Simulation summary

Crystal & Space group & Method & Result \\
\hline
Np$_{2}$SrRb$_{3}$O$_{9}$ & P3m1, no. 156 & r2SCAN+U & strontium electric field gradient (V$_{zz}$) -1.99 ×10²¹ V/m²; EFG asymmetry parameter η at the Sr site 0.00; magnitude of the Sr quadrupole coupling constant 14.7 MHz; highest NQR transition frequency for Sr 2.45 MHz \\
RuY$_{2}$La & Cmcm, no. 63 & DFT (r2SCAN) & average partial charge on lanthanum by Bader partitioning 0.58 e; average partial charge on yttrium by Bader partitioning 0.97 e; average partial charge on ruthenium by Bader partitioning -2.52 e \\
YK$_{3}$Sb$_{2}$Te$_{6}$ & C2/m, no. 12 & r2SCAN+SOC & energy separation of the spin-split valence bands 0.00 meV; linear-in-k valence-band spin-splitting parameter 0.00 eV Å; conduction band spin-splitting energy 0.00 meV; spin-splitting strength α in the conduction band 0.00 eV Å \\
Al$_{9}$Ag$_{4}$Ba & I4/mcm, no. 140 & DFT (r2SCAN) & PDOS(E$_{F}$) of barium 5d orbitals per eV per atom of Ba 0.42; PDOS(E$_{F}$) of silver 4d orbitals per eV per atom of Ag 0.095; PDOS(E$_{F}$) of aluminum 3p orbitals per eV per atom of Al 0.26 \\
Re$_{3}$CsO$_{6}$F$_{10}$ & P$\bar{1}$, no. 2 & DFT (r2SCAN) & cesium electric field gradient (V$_{zz}$) -2.50 ×10²¹ V/m²; EFG asymmetry parameter η at the Cs site 0.50; magnitude of the Cs quadrupole coupling constant 0.207 MHz; highest NQR transition frequency for Cs 0.043 MHz \\
La$_{2}$MoO$_{10}$Se$_{2}$ & P$\bar{1}$, no. 2 & DFT (r2SCAN) & average partial charge on lanthanum by Bader partitioning 2.30 e; average partial charge on molybdenum by Bader partitioning 2.74 e; average partial charge on selenium by Bader partitioning 2.09 e; average partial charge on oxygen by Bader partitioning -1.15 e \\
NHXeSF$_{11}$As & P$\bar{1}$, no. 2 & r2SCAN+rVV10 & energy above the convex hull 211 meV per atom; cohesive energy of the solid 3.03 eV per atom; crystallographic density D$_{x}$ 3.65 g/cm3; energy of formation including the spin-orbit interaction -1.592 eV per atom \\
CaLaAg & P-62m & DFT (r2SCAN) & calcium electric field gradient (V$_{zz}$) 0.48 ×10²¹ V/m²; EFG asymmetry parameter η at the Ca site 0.64; magnitude of the Ca quadrupole coupling constant 0.477 MHz; highest NQR transition frequency for Ca 0.098 MHz; lanthanum electric field gradient (V$_{zz}$) -3.45 ×10²¹ V/m²; EFG asymmetry parameter η at the La site 0.99 \\
Zr3NiPd3As4 & Pm & DFT (r2SCAN) & C$_{46}$ 0.5 GPa \\
Zr$_{7}$Cu$_{4}$S$_{16}$ & R3m, no. 160 & r2SCAN shifted to the HSE06 gap & index of refraction at 589 nm for light polarized perpendicular to the c-axis 3.63; n$_{c}$(589 nm) 3.54 \\
SnSmCsS$_{3}$ & P2$_{1}$/m, no. 11 & r2SCAN+rVV10 shifted to the HSE06 gap & refractive index n (λ → ∞) 2.41; clamped-ion dielectric permittivity ε(∞) 5.83; index of refraction n for 589 nm light 2.62; optical birefringence (λ → ∞) 0.344; 589 nm birefringence 0.664; E$_{onset}$ (direct absorption, α = 1/μm) 1.85 eV \\
ZnAu$_{2}$La$_{8}$ & C2/m, no. 12 & DFT (r2SCAN) & C$_{46}$ 0.0 GPa \\
Sn$_{4}$CaSe$_{6}$ & P1, no. 1 & hybrid DFT (HSE06) & theoretical smallest direct gap 1.21 eV; theoretical band gap including spin-orbit coupling 0.81 eV; theoretical E$_{g}$^dir (with SOC) 1.05 eV \\
MnNi6Pt5 & Cmmm & DFT (r2SCAN) & average partial charge on manganese by Bader partitioning 0.88 e; average partial charge on nickel by Bader partitioning 0.30 e; average partial charge on platinum by Bader partitioning -0.54 e \\
NbLi$_{5}$O$_{5}$ & C2/c, no. 15 & hybrid DFT (HSE06) & theoretical band gap 5.54 eV \\
Zr2SnN & P63/mmc & DFT (r2SCAN) & R at λ = 450 nm 57 %; R at λ = 550 nm 53 %; R at λ = 633 nm 50 %; R at λ = 650 nm 50 % \\